Simulation summary

Calculations on Sn2MgFe3 (P6/mmm, no. 191) with PBEsol yield a net magnetization of 0.9 μ_B/atom.

Calculations on CuTi (Pmmm, no. 47) (at the lattice parameters of TiIr) with PBEsol yield a net magnetization of 0.4 μ_B/atom.

With r2SCAN, we obtain for NiPt2Cr (P4/mmm, no. 123) a net magnetization of 1.0 μ_B/atom.

Calculations on SnMnN2 (I-42d, no. 122) (at the lattice parameters of ZnSnN2) with r2SCAN yield a net magnetization of 1.2 μ_B/atom.

With r2SCAN, we obtain for stannite copper manganese tin selenide (+1% biaxial strain parallel to (001)) a net magnetization of 0.6 μ_B/atom.

With TASK, we obtain for InFeNAs (R3m) a net magnetization of 0.9 μ_B/atom.

With r²SCAN+SOC, we obtain for Fe3Si (Fm-3m) a net magnetization of 1.7 μ_B/atom. When it is measured, the saturation moment per atom is 1.15 μB (D0_3, polycrystal, 300 K, MPMS magnetometry).

Calculations on chromium sesquiselenide (Cr2Se3) (R-3c, no. 167) with rSCAN yield a net magnetization of 1.2 μ_B/atom.

With optB88-vdW+SOC, we obtain for Ru2MnTi (P4/mmm, no. 123) a net magnetization of 0.8 μ_B/atom.

Calculations on FeIrSrGe2 (I-4m2, no. 119) with PBEsol yield a net magnetization of 0.1 μ_B/atom.

Calculations on CdLa2VO6 (R-3) with PBEsol+U yield a net magnetization of 0.1 μ_B/atom.

With PBEsol, we obtain for TiFeCoGa (F-43m) (on the lattice of TiFeCoAl) a net magnetization of 0.0 μ_B/atom.

Calculations on MnY2Zn3 (P4/mmm, no. 123) with OFR2 yield a net magnetization of 0.5 μ_B/atom.

Calculations on Ir2SrO6 (P-31m, no. 162) with M06-SX yield a net magnetization of 0.0 μ_B/atom.

With WC, we obtain for MnPdLaGe2 (I-4m2, no. 119) (at p = 20 GPa) a net magnetization of 0.6 μ_B/atom.

Calculations on HgMn3Te4 (Pm, no. 6) with LDA (remark: not the ground state) yield a net magnetization of 1.8 μ_B/atom.